DFT results

trigonal Rb3K3Sn2O3I4 (P-3m1) by r2SCAN+rVV10 -> shear modulus 15 GPa, Young's modulus 36 GPa
Mn3VS4 (R-3m) by r2SCAN+rVV10 -> shear modulus 51 GPa, Young's modulus 129 GPa
rhombohedral Ir3Te6S2 (R-3) by r2SCAN meta-GGA -> shear modulus 54 GPa, Young's modulus 134 GPa
cubic Zr6Pd16In7 (Fm-3m) by r2SCAN meta-GGA -> shear modulus 37 GPa, Young's modulus 102 GPa
trigonal Zr9C2N4 (P-3c1) by r2SCAN meta-GGA -> shear modulus 100 GPa, Young's modulus 257 GPa
tetragonal KLa3S2F6 (P4mm) by r2SCAN meta-GGA -> shear modulus 36 GPa, Young's modulus 92 GPa
RhSi (Pnma) by r2SCAN meta-GGA -> shear modulus 105 GPa, Young's modulus 270 GPa
hexagonal CsNb3O6 (P63/mcm) by r2SCAN meta-GGA -> shear modulus 38 GPa, Young's modulus 99 GPa